Simulation summary

LiCaAsO₄ (No. 63); DFT (r2SCAN); net magnetization 0.00 μB/atom
CaSc₄Au₅ (No. 123); DFT (r2SCAN); mass density 9.96 g cm⁻³; formation energy with respect to competing phases 4 meV/atom; cohesive energy per atom 4.36 eV atom⁻¹; electronic DOS g(EF) 0.56 per eV per atom